Simulation summary

3C-silicon carbide, germanium at an interstitial site (Ge_i), ground-state configuration along the migration path; HSE06 (remark: not checked against measurements); relaxation volume at charge +4, Fermi level at the top of the valence band 12.2 Å³; relaxation volume ΔV_rel of the +4 charge state, Fermi energy at the conduction band edge 10.6 Å³